Calculated properties

tin-doped tetragonal-phase ZrO2 (P42/nmc), doping level 6.25% of cation sites, Zr30Sn2O64 SQS supercell, one configuration, matched to the polar phase's (001) plane at -2% biaxial strain, own lowest-energy orientation | r2SCAN+rVV10 | effective coordination number of tin 5.5 | mean bond length around Sn 2.056 angstrom | effective coordination number of zirconium 6.5 | mean bond length around Zr 2.143 angstrom | effective coordination number of oxygen 3.2 | mean bond length around O 2.138 angstrom